Crystal & Symmetry & System & expt. & Theory & Remark & Result \\
\hline
CdGeI4 & Pm & 2D slab, 2 monolayers & - & LDA & - & valence band maximum below the vacuum level 5.8 eV \\
AlGa2As3 & Imm2 & - & - & SevenNet-l3i5 (machine-learned potential) & - & cell volume per atom 24 A^3/atom \\
Ga2AlP2Sb & P3m1 & - & - & PBE & - & length of lattice vector a 4.058 angstrom; c-axis length 9.961 angstrom; density ρ 4.093 g/cm^3; avg. NN distance rNN 2.428 angstrom; shortest interatomic contact 2.383 angstrom \\
zinc-blende AlAs & F-43m & neutral As-on-Al antisite, 54-atom cell, As-rich & - & PBE & doubtful & defect formation enthalpy ΔHf 1.2 eV \\
NbTa3N4O4 & Cm & - & - & MACE-MPA-0+D3(BJ) (machine-learned potential) & - & aggregate shear-wave velocity VS 2.810 km s⁻¹; ΘD (elastic) 393.5 K \\
AlB3P4 & - & 2D slab & - & PBEsol & - & valence band maximum below the vacuum level 5.3 eV \\
TiZrCN & P4/mmm & (110) surface, 4.5 Å film & - & r²SCAN & - & work function φ 2.7 eV \\
TiSiC2 & P3m1 & Ta on the Ti site (site 2 of 3), 1 of 9 replaced & - & SCAN & doubtful: the moment doesn't fit the electron count, so bands are partly filled on this k-mesh & net μ_spin per cell 0.750 μ_B; largest local spin magnetic moment μ_spin 0.151 μ_B \\
RuPdGe2 & P21 & - & - & PBEsol & doubtful & D(E) averaged from about 0.2 eV below to about 0.2 eV above EF 0.190 states/eV per atom \\
Rb2Ca2AsSb & P4mm & under +1.5% of biaxial strain in the (001) plane & - & HSE06@PBE & - & theoretical maximum bandgap in the neighbourhood of the Fermi energy 2.041 eV; theoretical gap between the highest occupied and lowest unoccupied levels 2.041 eV \\
GeBiSbTe4 & R3m & - & - & vdW-DF-C09 & - & directionally averaged hole effective mass (harmonic mean) 0.134 m_0 \\
(11-20)-oriented Al2GaSb3 surface & P3m1 & 8.8-Å-thick slab & - & LAK & - & valence band maximum below the vacuum level 4.9 eV \\
Al5InP4As2 & Cm & - & - & PBEsol & - & cell volume per atom 22 A^3/atom \\
(110)-oriented L21 InCu2Lu surface & - & 7.0-Å-thick slab & - & PET-MAD-S 1.6 (machine-learned potential) & - & E_surf 1.4 J/m^2 \\
(11-20)-oriented GeS surface & R3m & 7.5-Å-thick slab & - & PBEsol & - & avg. NN distance rNN 2.429 angstrom; film thickness (nucleus to nucleus) 5.645 angstrom; shortest interatomic contact 2.398 angstrom \\
AlInSb2 & P-4m2 & neutral antisite In on the Al sublattice, 32-atom supercell, elemental reference states & - & PBE & doubtful: it includes the strain energy of another functional's geometry & defect formation enthalpy ΔHf 0.3 eV \\
moncheite (PtTe2) & - & neutral Pt interstitial, periodic cell with 27 atoms & - & PBE+D3(BJ) & - & maximum displacement of a host atom from its unrelaxed position 0.208 angstrom \\
Ti2AlN & P63/mmc & (11-20) surface, 6.0 Å film & - & LDA & - & D(E) averaged from about 0.2 eV below to about 0.2 eV above EF 0.718 states/eV per atom \\
TiHf3C4 & P-1 & Zr on the Hf site (site 2 of 2), 1 of 12 replaced & - & PBEsol & - & D(E) averaged from about 0.4 eV below to about 0.4 eV above EF 0.155 states/eV per atom \\
SnZrHf2O8 & I-42m & - & - & PBEsol & doubtful: it includes the strain energy of another functional's geometry & mixing energy relative to HfZrO4 and HfSnO4 in the P-4m2 structure -7.316 meV/atom \\
(110)-oriented FeCo surface & Pm-3m & 5.9-Å-thick slab & - & PBEsol & - & D(E) averaged from about 0.2 eV below to about 0.2 eV above EF 0.733 states/eV per atom; spin polarisation near the Fermi level -61.72 %; largest local spin magnetic moment μ_spin 2.834 μ_B \\
TiZrHf2N4Br4 & Fmm2 & 2D slab, 1-layer slab & - & MACE-MPA-0+D3(BJ) (machine-learned potential) & - & ΔHf -1.8 eV per atom \\
(110)-oriented rock-salt NaCl surface & Fm-3m & 11.9-Å-thick slab & bulk NaCl (NaCl type, Fm-3m): band gap 8.5 eV & HSE06 & - & theoretical lowest direct band-gap energy E_dir 5.590 eV \\
Rb3CsH4 & Pm-3m & neutral vacancy on the H sublattice (next to 2 Cs and 4 Rb), periodic cell with 32 atoms & - & r²SCAN & - & net μ_spin per cell 1 μ_B; largest local spin magnetic moment μ_spin 0.023 μ_B \\